With LAK on r2SCAN geometries, we obtain for an O atom (bonded to 2 Ga and 1 Zn; 2.90 Å from the defect) at an O vacancy holding two H (charge 0; as two H on metals; the missing O was bonded to 1 Ga and 3 Zn; nearest metals Zn at 1.7 Å, Zn at 1.9 Å, Zn at 2.5 Å, Ga at 3.1 Å and In at 3.4 Å) in amorphous InGaZnO4 (remark: such values missed their lab check; a learned potential made the glass; the sign means little, as η is near 1) a quadrupole coupling C_Q of ¹⁷O of 4.46 MHz.